Computed values

Crystal; Space group; Case; Method; Result
ScInTe3; R3m; temperature: 300; self-consistent phonons (a learned potential corrected by r²SCAN+rVV10, on DFT's structure as the potential relaxed it when warm); "lowest static phonon frequency in the supercell at 300 K (SCPH, r2SCAN-corrected potential) 19 cm^-1; static ω of the softest cell-doubling phonon (T = 300 K, SCPH, r²SCAN-corrected ML potential) 19 cm^-1; static-limit frequency of the softest q = 0 optical phonon at 300 K from SCPH with a machine-learned force field corrected to r²SCAN 28 cm^-1; static frequency of the softest zone-centre optic mode, when that mode is polar, from SCPH at 300 K using an r²SCAN-corrected interatomic potential 28 cm^-1; SCPH anharmonicity parameter σ at T = 300 K with an interatomic potential corrected to the r2SCAN+rVV10 level 0.243; SCPH atomic volume at 300 K using an r2SCAN-corrected potential 33.30 Å³ per atom"
Ti3Cu2; I4/mmm; temperature: 300; self-consistent phonons (a learned potential corrected by r²SCAN, on DFT's structure as the potential relaxed it when warm); "lowest static phonon frequency in the supercell at 300 K (SCPH, r2SCAN-corrected potential) 40 cm^-1; static ω of the softest cell-doubling phonon (T = 300 K, SCPH, r²SCAN-corrected ML potential) 52 cm^-1; static-limit frequency of the softest q = 0 optical phonon at 300 K from SCPH with a machine-learned force field corrected to r²SCAN 144 cm^-1; anharmonicity measure σ including zero-point motion at 300 K from SCPH with an r2SCAN-corrected potential 0.23; SCPH atomic volume at 300 K using an r2SCAN-corrected potential 14.88 Å³ per atom; SCPH phonon free energy at 300 K using a machine-learned potential corrected to r2SCAN -14.8 meV/atom"
ZrCu2Si2; I4/mmm; temperature: 300; self-consistent phonons (a learned potential corrected by r²SCAN, on DFT's structure as the potential relaxed it when warm); "lowest static phonon frequency in the supercell at 300 K (SCPH, r2SCAN-corrected potential) 57 cm^-1; static ω of the softest cell-doubling phonon (T = 300 K, SCPH, r²SCAN-corrected ML potential) 97 cm^-1; static-limit frequency of the softest q = 0 optical phonon at 300 K from SCPH with a machine-learned force field corrected to r²SCAN 148 cm^-1; anharmonicity measure σ including zero-point motion at 300 K from SCPH with an r2SCAN-corrected potential 0.19; SCPH atomic volume at 300 K using an r2SCAN-corrected potential 14.42 Å³ per atom; SCPH phonon free energy at 300 K using a machine-learned potential corrected to r2SCAN 4.6 meV/atom"
FeAlSi; I4mm; temperature: 300; self-consistent phonons (a learned potential corrected by r²SCAN, on DFT's structure as the potential relaxed it when warm); "lowest static phonon frequency in the supercell at 300 K (SCPH, r2SCAN-corrected potential) 93 cm^-1; static ω of the softest cell-doubling phonon (T = 300 K, SCPH, r²SCAN-corrected ML potential) 119 cm^-1; static-limit frequency of the softest q = 0 optical phonon at 300 K from SCPH with a machine-learned force field corrected to r²SCAN 271 cm^-1; anharmonicity measure σ including zero-point motion at 300 K from SCPH with an r2SCAN-corrected potential 0.17; SCPH atomic volume at 300 K using an r2SCAN-corrected potential 12.22 Å³ per atom; SCPH phonon free energy at 300 K using a machine-learned potential corrected to r2SCAN 26.1 meV/atom"